Computed values

| Compound | Space group | System | Method | Remark | Result |
|---|---|---|---|---|---|
| Al3C3Hf4Ti2 | C2/c | - | r²SCAN+SOC | - | mean density of states in a window of roughly ±0.4 eV centred on E_F 0.339 states/eV per atom |
| PtSSe3V | Cm | two-dimensional crystal, 2L | r²SCAN+D3(BJ) | - | highest spin moment of any atom 1.236 Bohr magnetons |
| Au2CoNi3Pd | Imm2 | - | HISS | - | magnetic moment 0.76 μB/atom |
| (110)-oriented BaS3V surface | C2221 | 17.2 Å thick layer | PBEsol | - | magnetic moment 0.09 μB/atom |
| (100)-oriented Mn2Zn5 surface | C2/c | 11.7 Å thick layer | HISS | not the ground state | calculated band gap E_g 0.00 eV |
| Au7Ni | Fm-3m | Pt_Au defect (next to 10 Au and 2 Ni), substitution level 1/28 | r²SCAN-L | doubtful | mean density of states in a window of roughly ±0.4 eV centred on E_F 0.522 states/eV per atom |
| Fe2Ga2S5 | P63/mmc | two-dimensional crystal, 2L | LDA | not the ground state | E_vac − E_F 4.30 eV |
| D019 Fe3Ga | P63/mmc | - | PBEsol | - | calculated band gap E_g 0.00 eV |